Within optB88-vdW, Mg3PAs [Cmme, orthorhombic] (+2.4% uniaxial deformation along [001], cell otherwise fixed) is found to have a uniaxial stress (tension positive) of 2.240 GPa. DyMn6Al6 [Immm, orthorhombic] was studied in DFT-PBE, where its formation energy equals -0.2 eV per atom.